Computed values

When Al1 Pt2 (Pmma, #51) (ε_biax = -2% in the (100) plane) is calculated with rMS-RPBEl, the density of states within about 0.4 eV of the Fermi level is 0.239 states/eV per atom.
When Ge6 Pb1 Te8 (R3̄, #148) is calculated with MVS, the density of states within about 0.4 eV of the Fermi level is 0.307 states/eV per atom.
When S1 Se5 Te4 Ti5 (P3m1, #156) (lattice fixed to that of Hf₅SSe₅Te₄) is calculated with vdW-DF-C09, the density of states within about 0.4 eV of the Fermi level is 0.664 states/eV per atom.
We ran r2SCAN on Fe4 Pt1 Zr5 (P4/mmm, #123) (magnetic moments reversed on every other (100) plane) and found that its density of states within about 0.4 eV of the Fermi level is 0.653 states/eV per atom and its largest spin moment on one atom is 1.393 μB.